Calculations on TaPtAl in No. 216 with HSE12 yield a calculated E_gap of 1.43 eV. Calculations on hafnium(IV) sulfide (HfS2) in No. 166 (uniaxial [0001] strain of -0.5%) with HSE06+D3 yield an atomic volume of 23.1 Å³/atom. Calculations on ordered Al0.5InGa0.5O3 in No. 187 with PET-OMat-S (machine-learned potential) (remark: without LO-TO splitting) yield a highest Γ-point phonon frequency of 699 cm-1. Calculations on Heusler TiRu2Sn with r²SCAN (remark: doubtful: the gap is so narrow that the bands may be crossed or inverted) yield a calculated E_gap of 0.14 eV. With HSE, we obtain for HfCrSi2C4 in P3m1 a softest optical mode frequency at q = 0 (negative if unstable) of 53.63 cm-1. With SevenNet-0 (machine-learned potential), we obtain for HfGe5N8 in No. 216 a bulk modulus of 227 GPa. Calculations on Li2AgCu2 in I4/mmm with r²SCAN+SOC yield a D(E) averaged from about 0.4 eV below to about 0.4 eV above E_F of 0.278 states/eV per atom. With rVV10, we obtain for AgGaP2Se5S in P1 a bulk modulus of 30 GPa. With GGA-PBEsol, we obtain for PtZn2 in I4/mmm a ρλ figure of merit for basal-plane transport of 10.53 10⁻¹⁶ Ω m² and a (ρλ)_c of 7.316 10⁻¹⁶ Ω m². Calculations on HfZrTaN3 in C2/c with PET-OMAD-S (machine-learned potential) yield an E_f of -1.68 eV per atom. With HSE, we obtain for ordered MgSe0.5Te0.5 in No. 166 a calculated E_gap of 1.17 eV. With HSE, we obtain for chalcopyrite cadmium germanium diphosphide (+1% (001) biaxial strain) a softest optical mode frequency at q = 0 (negative if unstable) of 67.31 cm-1.